Computed values

[r2SCAN-D4//rev-vdW-DF2] solid Pt(C10H5F7NO)2 (C10H5F7NO has SMILES [O-]C(=Cc1ccccn1)C(F)(F)C(F)(F)C(F)(F)F), hypothetical P21/c molecular crystal with 2 formula units in the primitive cell, packing taken from the Pd analog (remark: the same calculation in rev-vdW-DF2 missed its lab check on differences between like compounds): sublimation enthalpy ΔH_sub at 298 K = 153.4 kJ mol⁻¹
[HSE06 on r2SCAN+rVV10 geometries] V_O at the 180° (010) domain wall in orthorhombic Pca2_1 HfO₂, with the tetragonal pattern kept and the polar layers in register, at +1% biaxial strain across the polar axis, charge +2, defect at (0.25, 0.75, 0.25) of the non-polar parent's cell, 3-fold O site, one defect per 53 Å² of wall, wall moving with oxygen staying in its cation tetrahedron (remark: not checked against measurements): barrier to domain-wall motion in the defect-free reference, same wall area = 0.318 eV
[LAK on r2SCAN geometries] amorphous In-Ga-Zn oxide (In:Ga:Zn = 1:4:1), O atom (bonded to 3 Ga; 3.56 Å from the defect) at interstitial H (charge +1; as a hydroxyl; nearest metals Ga at 2.3 Å, Zn at 2.3 Å, Ga at 2.4 Å, Ga at 2.5 Å and In at 2.8 Å) (remark: such values missed their lab check; a learned potential made the glass): nuclear quadrupole coupling constant C_Q of ¹⁷O = 5.88 MHz
[PBEsol ΔSCF on r2SCAN+rVV10 geometries] dried amorphous SiO₂ surface with strained, exposed Si and a free OH density of 1.4 nm⁻², C atom (bonded to 3 H and C; one of 4 alike) of intact adsorbed Zr(NEtMe)4, surface coverage 0.69 nm⁻² (remark: not checked against measurements; one small patch, and a learned potential made the glass; the surface is metastable, as it has a lower form; at best metastable, as a reacted form is lower): C 1s XPS binding-energy shift relative to C bonded to 3 H and C in gaseous tetrakis(ethylmethylamido)zirconium (TEMAZ) = 0.03 eV